DFT results

When AgGaS2 (I-42d) is measured, a = 5.75 Å (chalcopyrite, 300 K) and the density is 4.58 g/cm³. With HSE06, we obtain for tetragonal AGS an a-axis lattice constant of 5.766 Å, a ρ_calc of 4.619 g/cm3 and a mean nearest-neighbor separation of 2.359 Å.

Calculations on CoNi4Cu3 [P2/m] (+2% biaxial strain in the (001) plane, other dimensions held) with PET-OMat-S (machine-learned potential) yield a total energy per atom referenced to zero strain of 11.19 meV/atom and a mean in-plane normal stress in the tension-positive convention of 7.630 GPa.

With HSE06, we obtain for ordered Ge0.5Si3.5C [Imm2] (at 3 GPa) an average DOS within approximately ±0.2 eV of the Fermi level of 0.176 states/eV per atom.

Calculations on MnGaAl3 [Imma] (+1.5% biaxial strain in the (001) plane, other dimensions held) with PBEsol yield a mean nearest-neighbor separation of 2.457 Å, a minimum first-shell coordination distance d_min of Al of 2.447 Å and a maximum first-shell bond length around aluminum of 3.144 Å.

Calculations on Nb6MnMg [Pm-3] (under uniaxial strain of -2.4% in the [111] direction, other dimensions fixed) with HSE06 yield an average DOS within approximately ±0.2 eV of the Fermi level of 0.415 states/eV per atom, a total energy per atom referenced to zero strain of 4.880 meV/atom and a σ_uniaxial (tensile > 0) of -3.966 GPa.

With r²SCAN, we obtain for germanium(IV) selenide (GeSe2) [Fdd2] a maximum first-shell bond length around germanium of 2.379 Å.

With PBEsol, we obtain for NiAs-type IrSb a ΔE_f of -0.2 eV per atom.

Calculations on ZrNiSi2 [Cmcm] with PBEsol+DMFT yield a calculated VBM–CBM gap of 0.0 eV.

With PBEsol, we obtain for CrFe5Cu2 [I4/mmm] (remark: doubtful) an a-axis lattice constant of 3.497 Å, a c-axis lattice parameter of 14.19 Å, a ρ_calc of 8.771 g/cm3 and a mean nearest-neighbor separation of 2.447 Å.

When unstrained Cu2CdSnS4 (I-42m) is measured, the band gap is 1.41 eV. Calculations on stannite CCdTS [I-42m] (+0.5% [110] uniaxial strain) with HSE06 yield a calculated VBM–CBM gap of 1.2 eV.

Calculations on C6H12O6Re2S2 [P-1] (at 8 GPa) with r2SCAN+rVV10 (remark: doubtful) yield an electron effective mass of 1.95 m₀.

With HSE06@PBE, we obtain for Zn2Ga3AlO8 [R-3m] a calculated direct gap E_g,dir of 4.765 eV.

With r²SCAN, we obtain for Nb4W2PtCu [R-3m] an average DOS within approximately ±0.2 eV of the Fermi level of 0.973 states/eV per atom, a Hill shear modulus of 60.27 GPa, a Hill-averaged Young's modulus of 165.7 GPa, an elastic stiffness constant C11 of 319.2 GPa, an elastic stiffness constant C12 of 178.5 GPa and an elastic stiffness constant C13 of 162.6 GPa.

Calculations on CoPtNi2Si5 [P3m1] with r2SCAN+rVV10 yield a mean atomic volume of 13 Å3/atom.

With MACE-MPA-0 (machine-learned potential), we obtain for GeSi3 [P-4m2] an elastic stiffness constant C44 of 59.31 GPa, a Poisson's ratio from the Hill-averaged bulk and shear moduli of 0.260, a H_V (empirical estimate) of 6.897 GPa, an aggregate compressional wave velocity V_P of 6.750 km s⁻¹, a speed of sound (shear waves, polycrystal) of 3.844 km s⁻¹ and a Debye temperature from elastic constants of 460.6 K.

With PBEsol, we obtain for LiHfRhGe [F-43m] a ρ_calc of 10.30 g/cm3, a mean nearest-neighbor separation of 2.664 Å, an a-axis lattice constant of 6.152 Å and an average distance from the Rh site to its 8 nearest neighbors of 2.664 Å.